{"compound": "MgTi2C", "space_group": "P63/mmc, #194", "method": "r²SCAN", "ρ [g/cm³]": 3.54, "signed distance to the hull of all other phases (positive above) [meV per atom]": 30, "cohesive energy E_c [eV atom⁻¹]": 5.21, "D(E_F) [per eV per atom]": 0.63}
{"compound": "RbPtTl4Se2", "space_group": "P4/mmm, #123", "method": "r²SCAN+rVV10", "ρ [g/cm³]": 8.74, "signed distance to the hull of all other phases (positive above) [meV per atom]": 106, "cohesive energy E_c [eV atom⁻¹]": 3.15, "D(E_F) [per eV per atom]": 0.35}
{"compound": "Zr2Si2AsTe", "space_group": "P4mm, #99", "method": "r²SCAN+rVV10", "ρ [g/cm³]": 6.30, "signed distance to the hull of all other phases (positive above) [meV per atom]": 36, "cohesive energy E_c [eV atom⁻¹]": 5.40, "D(E_F) [per eV per atom]": 0.28}
{"compound": "Nb2SiI2", "space_group": "P-3m1, #164", "method": "r²SCAN+rVV10", "ρ [g/cm³]": 6.09, "cohesive energy E_c [eV atom⁻¹]": 4.68, "D(E_F) [per eV per atom]": 0.243}
{"compound": "Na4WO5", "space_group": "P-1, #2", "method": "r²SCAN", "ρ [g/cm³]": 4.98, "signed distance to the hull of all other phases (positive above) [meV per atom]": -131, "cohesive energy E_c [eV atom⁻¹]": 4.82}
{"compound": "Tc5ZnGa3Si6", "space_group": "Cm", "method": "r²SCAN", "ρ [g/cm³]": 7.78, "signed distance to the hull of all other phases (positive above) [meV per atom]": 14, "cohesive energy E_c [eV atom⁻¹]": 5.10}
{"compound": "GaNbO3", "space_group": "R-3, #148", "method": "r²SCAN", "ρ [g/cm³]": 4.22, "cohesive energy E_c [eV atom⁻¹]": 5.76}
{"compound": "MgAl2Ge3", "space_group": "P2/m", "method": "GGA-PBEsol", "ρ [g/cm³]": 4.62, "D(E_F) [per eV per atom]": 0.40}
{"compound": "ZrCuH3", "space_group": "Cmcm, #63", "method": "r²SCAN", "ρ [g/cm³]": 6.43, "signed distance to the hull of all other phases (positive above) [meV per atom]": 27, "cohesive energy E_c [eV atom⁻¹]": 3.67, "D(E_F) [per eV per atom]": 0.14}
{"compound": "AgAuBr2", "space_group": "C2, #5", "method": "r²SCAN", "ρ [g/cm³]": 6.61, "signed distance to the hull of all other phases (positive above) [meV per atom]": 36, "cohesive energy E_c [eV atom⁻¹]": 2.52}
{"compound": "Ni3MnO4", "space_group": "Pmmm", "method": "r²SCAN+U", "ρ [g/cm³]": 6.39, "signed distance to the hull of all other phases (positive above) [meV per atom]": 18}
{"compound": "Rh2FeAl", "space_group": "Fm-3m, #225", "method": "r²SCAN", "ρ [g/cm³]": 8.99, "signed distance to the hull of all other phases (positive above) [meV per atom]": -14, "cohesive energy E_c [eV atom⁻¹]": 5.51, "D(E_F) [per eV per atom]": 0.95}
{"compound": "Nb5Ga4", "space_group": "P63/mcm, #193", "method": "r²SCAN", "ρ [g/cm³]": 8.28, "signed distance to the hull of all other phases (positive above) [meV per atom]": 16, "cohesive energy E_c [eV atom⁻¹]": 5.26, "D(E_F) [per eV per atom]": 0.37}
{"compound": "K2AlHTe2", "space_group": "Ibam", "method": "r²SCAN+rVV10", "ρ [g/cm³]": 2.82, "signed distance to the hull of all other phases (positive above) [meV per atom]": 205, "cohesive energy E_c [eV atom⁻¹]": 2.83}
{"compound": "LaICl2", "space_group": "P21/m, #11", "method": "r²SCAN+rVV10", "ρ [g/cm³]": 4.73, "signed distance to the hull of all other phases (positive above) [meV per atom]": -8, "cohesive energy E_c [eV atom⁻¹]": 4.59}
{"compound": "LaAgCd", "space_group": "P-62m, #189", "method": "r²SCAN", "ρ [g/cm³]": 7.74, "signed distance to the hull of all other phases (positive above) [meV per atom]": -3, "cohesive energy E_c [eV atom⁻¹]": 2.99, "D(E_F) [per eV per atom]": 0.92}
{"compound": "CaCu2P2", "space_group": "P-3m1", "method": "r²SCAN", "ρ [g/cm³]": 4.41, "cohesive energy E_c [eV atom⁻¹]": 3.91, "D(E_F) [per eV per atom]": 0.659}
{"compound": "LiNi2CrO4", "space_group": "Fmmm, #69", "method": "r²SCAN+U", "ρ [g/cm³]": 5.60, "signed distance to the hull of all other phases (positive above) [meV per atom]": 15}
{"compound": "TiRuGe", "space_group": "Ima2", "method": "r²SCAN", "ρ [g/cm³]": 8.28, "signed distance to the hull of all other phases (positive above) [meV per atom]": 7, "cohesive energy E_c [eV atom⁻¹]": 5.68, "D(E_F) [per eV per atom]": 0.30}
{"compound": "RaPb2Cl6", "space_group": "Immm", "method": "r²SCAN+rVV10", "ρ [g/cm³]": 5.21, "signed distance to the hull of all other phases (positive above) [meV per atom]": 41, "cohesive energy E_c [eV atom⁻¹]": 3.68}
{"compound": "K2NiTe2", "space_group": "Immm, #71", "method": "r²SCAN+rVV10", "ρ [g/cm³]": 4.27, "signed distance to the hull of all other phases (positive above) [meV per atom]": 36, "cohesive energy E_c [eV atom⁻¹]": 3.14}
{"compound": "LuInGa2", "space_group": "P4/mmm, #123", "method": "r²SCAN", "ρ [g/cm³]": 8.91, "signed distance to the hull of all other phases (positive above) [meV per atom]": 32, "cohesive energy E_c [eV atom⁻¹]": 3.55, "D(E_F) [per eV per atom]": 0.36}
{"compound": "ZrNb3", "space_group": "P4/nmm, #129", "method": "GGA-PBEsol", "ρ [g/cm³]": 8.24, "D(E_F) [per eV per atom]": 1.62}
{"compound": "Tl2Te2Se", "space_group": "Pnma, #62", "method": "r²SCAN", "ρ [g/cm³]": 7.33, "signed distance to the hull of all other phases (positive above) [meV per atom]": 13, "cohesive energy E_c [eV atom⁻¹]": 2.51}
{"compound": "YTc2Si2", "space_group": "I4/mmm, #139", "method": "r²SCAN", "ρ [g/cm³]": 6.63, "signed distance to the hull of all other phases (positive above) [meV per atom]": 54, "cohesive energy E_c [eV atom⁻¹]": 5.85, "D(E_F) [per eV per atom]": 0.87}
{"compound": "K2S", "space_group": "Pnma, #62", "observed": "K2S (Fm-3m): cohesive energy 199.9 kcal/mol (experimental atomization energy per formula unit); K2S (fluorite, Fm-3m): density 1.81 g/cm³ (pycnometric)", "method": "r²SCAN+rVV10", "ρ [g/cm³]": 2.05, "signed distance to the hull of all other phases (positive above) [meV per atom]": 7, "cohesive energy E_c [eV atom⁻¹]": 2.90}
{"compound": "Zr2P3S", "space_group": "P4mm, #99", "method": "r²SCAN+rVV10", "ρ [g/cm³]": 5.04, "signed distance to the hull of all other phases (positive above) [meV per atom]": 32, "cohesive energy E_c [eV atom⁻¹]": 5.56, "D(E_F) [per eV per atom]": 0.18}
{"compound": "tetradymite-type Sb2Te2S", "space_group": "R-3m", "method": "r²SCAN", "ρ [g/cm³]": 5.65, "signed distance to the hull of all other phases (positive above) [meV per atom]": 4, "cohesive energy E_c [eV atom⁻¹]": 2.70}
{"compound": "α-NaOH", "space_group": "Cmcm, #63", "observed": "density 2.03 g/cm³", "method": "rev-vdW-DF2", "ρ [g/cm³]": 2.05, "signed distance to the hull of all other phases (positive above) [meV per atom]": 9}
{"compound": "AgLuS2", "space_group": "P-3m1", "method": "r²SCAN", "ρ [g/cm³]": 6.97, "signed distance to the hull of all other phases (positive above) [meV per atom]": 25, "cohesive energy E_c [eV atom⁻¹]": 4.76}
{"compound": "BaAl2TeI6", "space_group": "P1, #1", "method": "r²SCAN+rVV10", "ρ [g/cm³]": 4.28, "signed distance to the hull of all other phases (positive above) [meV per atom]": 27, "cohesive energy E_c [eV atom⁻¹]": 3.20}
{"compound": "LaPdAs2", "space_group": "P4/nmm, #129", "method": "r²SCAN", "ρ [g/cm³]": 7.48, "cohesive energy E_c [eV atom⁻¹]": 4.46, "D(E_F) [per eV per atom]": 0.903}